Computed values

crystal, space group, system, method, result
Bi5SbSe3Te6, Cm, -, SCAN+rVV10, hole effective mass (harmonic mean over directions) 0.199 m₀
BeZnS2, Pna21, -, LDA, hole effective mass (harmonic mean over directions) 0.552 m₀
GaAl4P2Sb3, Cm, -, PBEsol, hole effective mass (harmonic mean over directions) 0.205 m₀; G_VRH 34.86 GPa; modulus of elasticity (Hill average) 88.57 GPa; νH 0.270; empirically estimated Vickers hardness 5.264 GPa
HfS2, R-3m, "2D sheet, 2 layers thick", rVV10, hole effective mass (harmonic mean over directions) 0.265 m₀